{"compound": "Al3PdRh2Zr3", "space_group": "P31m, #157", "system": "Pt on the Rh site (Pt_Rh), on 1 of 6 sublattice sites", "method": "PBEsol", "DOS within ~0.4 eV of EF [states/eV per atom]": 0.485}
{"compound": "Ba2FeO6Ta", "space_group": "P4/mmm, #123", "system": "neutral O vacancy defect (v_O) (next to 1 Fe and 1 Ta), 30-site supercell", "method": "r2SCAN", "remark": "not the ground state; doubtful: the run may have ended in a false, metastable or unconverged electronic or spin state", "DOS within ~0.4 eV of EF [states/eV per atom]": 0.157, "spin polarization near EF [%]": -52.78, "net μ_spin per cell [Bohr magnetons]": 12.4, "largest local spin magnetic moment μ_spin [Bohr magnetons]": 3.723}
{"compound": "BaCa2Mg2Sn2", "space_group": "R-3m, #166", "system": "Ag on the Mg site (Ag_Mg), on 1 of 8 sublattice sites", "method": "r2SCAN", "DOS within ~0.4 eV of EF [states/eV per atom]": 0.186}
{"compound": "NiAs-type NbS", "system": "Cl on the S site (Cl_S), on 1 of 18 sublattice sites", "method": "GFN1-xTB (tight binding)", "DOS within ~0.4 eV of EF [states/eV per atom]": 1.768}
{"compound": "Ir7Nb", "space_group": "Fm-3m, #225", "system": "Ni on the Ir site (Ni_Ir) (next to 12 Ir), on 1 of 28 sublattice sites", "method": "HSE06", "DOS within ~0.4 eV of EF [states/eV per atom]": 0.539}
{"compound": "CoIr2NiSc4", "space_group": "C2/m, #12", "method": "HSE06", "DOS within ~0.4 eV of EF [states/eV per atom]": 0.444}
{"compound": "AlHf3Ru4", "space_group": "Pmmm, #47", "method": "r2SCAN", "DOS within ~0.4 eV of EF [states/eV per atom]": 0.330, "modulus of rigidity (Hill average) [GPa]": 104.7, "Young's modulus (Voigt–Reuss–Hill average) [GPa]": 269.7, "Poisson's ratio (Hill)": 0.288, "speed of sound (longitudinal, polycrystalline) [km/s]": 5.293, "shear sound speed (polycrystalline) [km/s]": 2.888}
{"compound": "BaGe2Pd", "space_group": "R-3m, #166", "system": "neutral Pd vacancy defect (v_Pd), 52-site supercell", "method": "r2SCAN", "DOS within ~0.4 eV of EF [states/eV per atom]": 0.315}
{"compound": "Mo3NiRu2", "space_group": "P-6m2, #187", "system": "neutral Ru vacancy defect (v_Ru), 54-site supercell", "method": "LDA", "DOS within ~0.4 eV of EF [states/eV per atom]": 0.935}
{"compound": "Ba2SrAu", "space_group": "P4/mmm", "method": "r2SCAN", "DOS within ~0.4 eV of EF [states/eV per atom]": 0.992}
{"compound": "GeHf2", "space_group": "I4/mcm, #140", "system": "Sb on the Hf site (Sb_Hf), on 1 of 16 sublattice sites", "method": "optB88-vdW", "DOS within ~0.4 eV of EF [states/eV per atom]": 0.417}
{"compound": "Ba8IrSr6", "space_group": "R-3, #148", "system": "neutral Sr vacancy defect (v_Sr), 30-site supercell", "method": "optPBE-vdW", "DOS within ~0.4 eV of EF [states/eV per atom]": 1.343}
{"compound": "Co3CuTaTi", "space_group": "R3m, #160", "system": "neutral Ti on the Ta site (Ti_Ta), 24-site supercell", "method": "HSE06", "DOS within ~0.4 eV of EF [states/eV per atom]": 0.691}
{"compound": "FeNi6Rh", "space_group": "P-6m2, #187", "system": "neutral Rh on the Ni site (Rh_Ni) (site 2 of 2), 24-site supercell", "method": "r2SCAN", "DOS within ~0.4 eV of EF [states/eV per atom]": 0.926, "spin polarization near EF [%]": -62.88, "net μ_spin per cell [Bohr magnetons]": 26.18, "largest local spin magnetic moment μ_spin [Bohr magnetons]": 3.243}
{"compound": "L12 Pt3Sn", "system": "Ge on the Sn site (Ge_Sn), on 1 of 8 sublattice sites", "method": "rMS-RPBEl", "DOS within ~0.4 eV of EF [states/eV per atom]": 0.359}
{"compound": "1T-NbTe2", "method": "HSE06+D3(BJ)", "DOS within ~0.4 eV of EF [states/eV per atom]": 0.473}